First-principles data

[r²SCAN] tetragonal Ta2PrCsO7 (P4/mmm): elastic shear modulus = 49 GPa, Young's modulus (Y) = 124 GPa
[r²SCAN] hexagonal Ir3Ni2Sr (P6/mmm): mean interband contribution to Im ε between 800 and 2500 nm = 56.3, volume-normalized absorption cross-section of a small spherical particle in water, averaged over λ = 700–1350 nm = 3.3 μm² per μm³, volume-normalized absorption cross-section of a small spherical particle in water, averaged over λ = 400–700 nm = 10.4 μm² per μm³
[r2SCAN+rVV10] trigonal Sn2InTe3 (P-3m1), (10-11) slab: work function Φ = 4.32 eV
[Boltzmann equation in r2SCAN+rVV10] orthorhombic MgSrBaP2 (Cmc21): fractional contribution of intermode tunnelling to κph at T = 300 K from the phonon Boltzmann equation in r2SCAN = 4.03 %, max-to-min anisotropy ratio of the phonon thermal conductivity at 300 K from r²SCAN BTE calculations = 2.35, lattice thermal conductivity along the least conductive direction at 300 K (BTE, r2SCAN) = 1.67 W/(m K), mean phonon Γ/ω at 300 K (r2SCAN BTE) = 1.65 %, r2SCAN BTE lattice thermal conductivity at 300 K, averaged over x, y and z = 2.83 W/(m K)